Computed values

| crystal | symmetry | functional | mean Bader basin volume (Nb) [Å³] | mean Bader basin volume (O) [Å³] |
|---|---|---|---|---|
| NbO2 | C2 | r2SCAN | 11.0 | 13.8 |